compound  case  theory  remark  core-level Mg 2p3/2 binding energy (from the vacuum level of the adsorbate-free surface, calibrated to one measured line) [eV]
clean m-ZrO2(-111)  Mg atom (bonded to 3 C, and to 3 O of the surface) of intact adsorbed MgCp2, surface coverage 0.75 nm⁻²  HSE06 ΔSCF on r²SCAN+rVV10 geometries  its lab check passed, but had no case like this; partly dissociated, with a bond stretched by over 18%; its calibration, in a metal, may not carry over  55.31